| compound | symmetry | functional | remark | lowest optical phonon at the zone centre (negative if imaginary) [cm⁻¹] |
|---|---|---|---|---|
| Ca₂PdAu₃Al₂ | P3m1, no. 156 | PBEsol | - | 56.02 |
| NbCoSi | F-43m, no. 216 | r2SCAN | - | 290.0 |
| Pd₂FeCo | Imm2, no. 44 | LDA | - | -52.25 |
| α-Mg₂V₂O₇ | - | PBEsol | - | 112.2 |
| La₂CI₂ | P-3m1, no. 164 | rev-vdW-DF2 | - | -128.8 |
| Ni₄Au₃ | I4/mmm, no. 139 | PET-OMat-S (machine-learned potential) | - | 50.63 |
| Na4CuCl5 | R3m | MACE-MPA-0 (machine-learned potential) | - | -75.60 |
| FeCoPtNi | P2/m, no. 10 | PET-OMat-S (machine-learned potential) | - | 91.26 |
| MgHf₃N | Pm-3m, no. 221 | LDA | - | 133.3 |
| V₇Ag | Im-3m, no. 229 | PET-OMAD-S (machine-learned potential) | - | 110.2 |
| Cs₂US₄ | I4/mmm, no. 139 | r2SCAN | - | 49.92 |
| Si | C2/m, no. 12 | GFN1-xTB (tight binding) | - | 88.56 |
| CsLiZnTe₂ | I-4m2, no. 119 | PET-OMAD-S (machine-learned potential) | - | 54.42 |
| NdNb2Al4 | I4/mmm | PET-OMat-S (machine-learned potential) | - | 123.8 |
| Fe₄ZnGaN₂ | P-6m2, no. 187 | PET-OMat-S (machine-learned potential) | doubtful: it relaxed to a cell whose proportions differ from the given one's by over 8% | 74.30 |
| Ni₄VSi₃ | Cmm2, no. 35 | PBEsol | - | 71.90 |